DFT results

[PBEsol+DMFT] SrNiF4, (010) film, about 7 Å thick (on the ordered crystal's own axes) (remark: not the ground state): theoretical band gap = 7.14 eV
[HSE] intermetallic Ti2TaAl3 (Cmmm), (010) surface plane, film thickness 17.8 Å: theoretical band gap = 0.00 eV
[r²SCAN+D4] lanthanum aluminum selenide (La2Al2Se) (R-3m), (11-20) surface plane, film thickness 8.7 Å: theoretical band gap = 0.00 eV
[HSE] intermetallic Y5NiAu4 (P4/mmm): theoretical band gap = 0.00 eV